Simulation summary

Task: estimate the ωB97M-V/C-PCM//B3LYP-D4 result for the aqueous cleavage of the Si-N bond of SiF3-N(SiH3)2 (a cluster model of silicon nitride) by OH⁻ (6 further explicit waters, etchant at 1 mol/L, a second alternative to the lowest path found, associative path) (remark: this method missed its lab check; rough, as a constrained structure stands in for a saddle; ωB97M-V's Si-N barriers are far below those from measured etch rates).
Answer: overall free-energy barrier ΔG‡ (25 °C, largest climb from the reactants or any earlier minimum) 85.8 kJ mol⁻¹

Task: estimate the r²SCAN+rVV10 result for the reaction Se-Se + CH3OH → Se-OCH3 + H-Se of one molecule with one Se-Se bond in a-GeSe2 (representative 2.34 Å Se–Se bond, attacked Se with 1 Se + 1 Ge neighbours, leaving Se with 1 Se + 1 Ge at 98° to the bond) (remark: a learned potential made the glass; counted from a lower form of the glass).
Answer: ΔE_ZPE (free gas + empty glass → pre-reactive complex) 0.04 eV and zero-point energy correction to the reaction energy (relative to the free gas and the empty glass) -0.06 eV